DFT results

[RPBE + harmonic transition-state theory on rescaled r2SCAN geometries and vibrations] Mo3Si (trimolybdenum silicide) (Pm-3n), B diffusing interstitially (remark: not checked against measurements; most of the impurity would be trapped at vacancies, so a measured diffusivity would be lower): log10 of the diffusivity in m²/s (100 °C) = -11.2, log10 of the diffusivity in m²/s (400 °C) = -9.2, log10 of the diffusivity in m²/s (800 °C) = -8.4, activation energy of diffusion (Arrhenius slope at 400 °C) = 0.31 eV, log10 of the diffusion prefactor D0 in m²/s (400 °C) = -6.9
[r2SCAN + harmonic transition-state theory] single Br atom inserted into amorphous W2N, without quantum tunnelling, averaged across cells (remark: not checked against measurements; a site's energy may be too low, if the glass itself settled; the glass itself settled at a saddle, which makes this unsure; a most stable site has a host atom moved to another place, and a lower one may have been missed; an unconverged hop may be higher; leaves out a cell with no converged saddle; for H in metallic glasses such barriers are mostly above the measured ones; a learned potential made the glass; may be off by several orders of magnitude): log10 of the diffusivity in m²/s (25 °C) = -86.1, log10 of the diffusivity in m²/s (100 °C) = -70.3, log10 of the diffusivity in m²/s (400 °C) = -42.4
[RPBE + harmonic transition-state theory on rescaled r2SCAN geometries and vibrations] an extra Cl atom in amorphous W2C, mean over cells, no tunneling (remark: not checked against measurements; the glass itself settled at a saddle, which makes this unsure; a most stable site has a host atom moved to another place, and a lower one may have been missed; mostly host atoms move at a saddle, so the prefactor is poor; a site's energy may be too low, if the glass itself settled; for H in metallic glasses such barriers are mostly above the measured ones; a learned potential made the glass; may be off by several orders of magnitude): log10 of the diffusivity in m²/s (25 °C) = -66.1, log10 of the diffusivity in m²/s (100 °C) = -54.2, log10 of the diffusivity in m²/s (400 °C) = -33.1
[r2SCAN+rVV10 + harmonic transition-state theory on rescaled r2SCAN geometries and vibrations] Ta2C (tantalum hemicarbide) (P-3m1), O diffusing interstitially, in the (001) plane, along the fastest axis (remark: not checked against measurements; one saddle of the network is mostly a move of host atoms, with an assumed prefactor): log10 of the diffusivity in m²/s (100 °C) = -31.0, log10 of the diffusivity in m²/s (400 °C) = -20.1, log10 of the diffusivity in m²/s (800 °C) = -15.0, activation energy of diffusion (Arrhenius slope at 400 °C) = 1.82 eV, log10 of the diffusion prefactor D0 in m²/s (400 °C) = -6.4
[r2SCAN + harmonic transition-state theory] single O atom inserted into amorphous Ti35Si22N43, without quantum tunnelling, averaged across cells (remark: not checked against measurements; mostly host atoms move at a saddle, so the prefactor is poor; a most stable site has a host atom moved to another place, and a lower one may have been missed; a site's energy may be too low, if the glass itself settled; a cell of the glass isn't fully settled; the settled glass's own saddles weren't calculated, which makes the barrier unsure; for H in metallic glasses such barriers are mostly above the measured ones; a learned potential made the glass; may be off by several orders of magnitude): log10 of the diffusivity in m²/s (25 °C) = -47.3, log10 of the diffusivity in m²/s (100 °C) = -39.2, log10 of the diffusivity in m²/s (400 °C) = -24.6
[PBEsol + harmonic transition-state theory on rescaled r2SCAN geometries and vibrations] W (tungsten) (Pm-3n), Br diffusing interstitially (remark: not checked against measurements; the small cell strains the saddle, raising its energy; most of the impurity would be trapped at vacancies, so a measured diffusivity would be lower): log10 of the diffusivity in m²/s (100 °C) = -17.0, log10 of the diffusivity in m²/s (400 °C) = -12.2, log10 of the diffusivity in m²/s (800 °C) = -9.9, activation energy of diffusion (Arrhenius slope at 400 °C) = 0.80 eV, log10 of the diffusion prefactor D0 in m²/s (400 °C) = -6.1
[RPBE + harmonic transition-state theory on rescaled r2SCAN geometries and vibrations] MoP (molybdenum phosphide) (P-6m2), F diffusing interstitially, in the (001) plane, where transport is slowest (remark: not checked against measurements): log10 of the diffusivity in m²/s (100 °C) = -35.1, log10 of the diffusivity in m²/s (400 °C) = -22.0, log10 of the diffusivity in m²/s (800 °C) = -15.9, activation energy of diffusion (Arrhenius slope at 400 °C) = 2.19 eV, log10 of the diffusion prefactor D0 in m²/s (400 °C) = -5.6
[r2SCAN+rVV10 + harmonic transition-state theory on rescaled r2SCAN geometries and vibrations] NbN (niobium nitride) (P-6m2), O diffusing interstitially, along the [001] axis of maximum diffusivity (remark: not checked against measurements; a lower path may have been missed; most of the impurity would be trapped at vacancies, so a measured diffusivity would be lower): log10 of the diffusivity in m²/s (100 °C) = -51.5, log10 of the diffusivity in m²/s (400 °C) = -31.2, log10 of the diffusivity in m²/s (800 °C) = -21.8, activation energy of diffusion (Arrhenius slope at 400 °C) = 3.38 eV, log10 of the diffusion prefactor D0 in m²/s (400 °C) = -5.9
[r2SCAN+rVV10 + harmonic transition-state theory on rescaled r2SCAN geometries and vibrations] Ta (tantalum) (P4_2/mnm), H diffusing interstitially, along the slowest axis, only weakly anisotropic, without tunneling correction (remark: the same calculation in r2SCAN missed its lab check on activation energies): log10 of the diffusivity in m²/s (100 °C) = -13.1, log10 of the diffusivity in m²/s (400 °C) = -9.9, log10 of the diffusivity in m²/s (800 °C) = -8.6, activation energy of diffusion (Arrhenius slope at 400 °C) = 0.51 eV, log10 of the diffusion prefactor D0 in m²/s (400 °C) = -6.1
[r2SCAN + harmonic transition-state theory] Ta2AlC (P6_3/mmc), F diffusing interstitially, in the (001) plane, along the fastest axis (remark: not checked against measurements; one saddle of the network is mostly a move of host atoms, with an assumed prefactor): log10 of the diffusivity in m²/s (100 °C) = -27.4, log10 of the diffusivity in m²/s (400 °C) = -18.1, log10 of the diffusivity in m²/s (800 °C) = -13.7, activation energy of diffusion (Arrhenius slope at 400 °C) = 1.55 eV, log10 of the diffusion prefactor D0 in m²/s (400 °C) = -6.4
[PBEsol + harmonic transition-state theory on rescaled r2SCAN geometries and vibrations] single O atom inserted into amorphous Ni50Zr50, without quantum tunnelling, averaged across cells (remark: not checked against measurements; a site's energy may be too low, if the glass itself settled; a most stable site has a host atom moved to another place, and a lower one may have been missed; for H in metallic glasses such barriers are mostly above the measured ones; a learned potential made the glass; may be off by several orders of magnitude): log10 of the diffusivity in m²/s (25 °C) = -35.1, log10 of the diffusivity in m²/s (100 °C) = -29.4, log10 of the diffusivity in m²/s (400 °C) = -19.2
[PBEsol + harmonic transition-state theory on rescaled r2SCAN geometries and vibrations] IrSi (iridium monosilicide) (Pnma), P diffusing interstitially, P on the Si site with that atom kicked out in the ground state, along the fastest diffusion direction, [010] (remark: not checked against measurements; the lowest interstitial has a host atom off its site, which may take a high barrier to reach; in the undisturbed crystal it would dissolve less, bind to vacancies more strongly and perhaps move faster; one saddle of the network is mostly a move of host atoms, with an assumed prefactor; one hop wasn't confirmed by a DFT saddle, so a barrier may be higher; most of the impurity would be trapped at vacancies, so a measured diffusivity would be lower): log10 of the diffusivity in m²/s (100 °C) = -22.0, log10 of the diffusivity in m²/s (400 °C) = -15.4, log10 of the diffusivity in m²/s (800 °C) = -12.5, activation energy of diffusion (Arrhenius slope at 400 °C) = 1.08 eV, log10 of the diffusion prefactor D0 in m²/s (400 °C) = -7.4
[r2SCAN + harmonic transition-state theory] Ta2N (ditantalum nitride) (P-31m), He diffusing interstitially, in the (001) plane, along the fastest axis (remark: not checked against measurements; most of the impurity would be trapped at vacancies, so a measured diffusivity would be lower; reaching this path from the most stable site may cost more): log10 of the diffusivity in m²/s (100 °C) = -10.2, log10 of the diffusivity in m²/s (400 °C) = -8.5, log10 of the diffusivity in m²/s (800 °C) = -7.9, activation energy of diffusion (Arrhenius slope at 400 °C) = 0.25 eV, log10 of the diffusion prefactor D0 in m²/s (400 °C) = -6.7
[PBEsol + harmonic transition-state theory on rescaled r2SCAN geometries and vibrations] Ti (P63/mmc), S migration by the interstitial mechanism, in the fastest direction, within the (001) plane (remark: not checked against measurements): log10 of the diffusivity in m²/s (100 °C) = -19.0, log10 of the diffusivity in m²/s (400 °C) = -13.1, log10 of the diffusivity in m²/s (800 °C) = -10.4, activation energy of diffusion (Arrhenius slope at 400 °C) = 0.97 eV, log10 of the diffusion prefactor D0 in m²/s (400 °C) = -5.8
[r2SCAN + harmonic transition-state theory] single H atom inserted into amorphous Ti42C17N41, without quantum tunnelling, averaged across cells (remark: not checked against measurements; for H in metallic glasses such barriers are mostly above the measured ones; a learned potential made the glass; may be off by several orders of magnitude): log10 of the diffusivity in m²/s (25 °C) = -33.1, log10 of the diffusivity in m²/s (100 °C) = -27.7, log10 of the diffusivity in m²/s (400 °C) = -18.1
[r2SCAN + harmonic transition-state theory] WSi2 (tungsten disilicide) (I4/mmm), N diffusing interstitially, in the (001) plane, along the fastest axis (remark: not checked against measurements): log10 of the diffusivity in m²/s (100 °C) = -18.8, log10 of the diffusivity in m²/s (400 °C) = -13.3, log10 of the diffusivity in m²/s (800 °C) = -10.8, activation energy of diffusion (Arrhenius slope at 400 °C) = 0.90 eV, log10 of the diffusion prefactor D0 in m²/s (400 °C) = -6.5